{"compound": "Nb2Mo3Se10", "space_group": "Cm, No. 8", "method": "optB88-vdW", "electronic DOS in a window of about ±0.4 eV centered on the Fermi energy [states/eV per atom]": 0.320}